Simulation summary

RhSnPb (space group Ima2) by CHGNet 0.3.0 (machine-learned potential) → volume per atom 22 Å^3/atom
LiLuTe2 (space group R-3m) by PET-OMAD-S (machine-learned potential) → volume per atom 27 Å^3/atom
ordered Mg$_{0.5}$Zn$_{0.5}$S$_{0.75}$Te$_{0.25}$ (space group Cm) by r2SCAN meta-GGA → volume per atom 23 Å^3/atom
ordered Cs$_{0.4}$Li$_{0.6}$Br (space group C2/m) by HSE06 hybrid DFT → volume per atom 32 Å^3/atom
Ca$_4$H$_3$F$_5$ (space group P-43m) by DFT (PBEsol) → volume per atom 13 Å^3/atom
IrAsTe (space group P2$_1$3) by r²SCAN+rVV10 → volume per atom 20 Å^3/atom
SrFeOsO$_6$ (space group P312) by SevenNet-l3i5 (machine-learned potential) → volume per atom 14 Å^3/atom
Sc$_3$Rh$_2$ (space group P-3m1) by DFT (PBEsol) → volume per atom 19 Å^3/atom
Ca$_2$SiTe$_4$ (space group Cmmm) by DFT (PBEsol) → volume per atom 33 Å^3/atom
ordered Mg$_{0.5}$Cd$_{0.5}$S (space group Cm) by PET-MAD-S 1.6 (machine-learned potential) → volume per atom 24 Å^3/atom
ordered Zn$_{0.5}$Cd$_{0.5}$SnSb$_2$ (space group I-4) by MACE-MPA-0 (machine-learned potential) → volume per atom 34 Å^3/atom
Ge2SnSiO8 (space group P-1) by MACE-MPA-0 (machine-learned potential) → volume per atom 10 Å^3/atom
Cs$_2$PbSnGeTe$_4$ (space group Cm) by r2SCAN meta-GGA → volume per atom 39 Å^3/atom
HfMn$_6$Sn$_6$ (space group P6/mmm) by PET-OMat-S (machine-learned potential) → volume per atom 18 Å^3/atom
KTcCl6 (space group R-3m) by r2SCAN meta-GGA → volume per atom 26 Å^3/atom
ordered Sr$_{0.5}$Ca$_{1.5}$SnO$_4$ (space group Amm2) by DFT (PBEsol) → volume per atom 14 Å^3/atom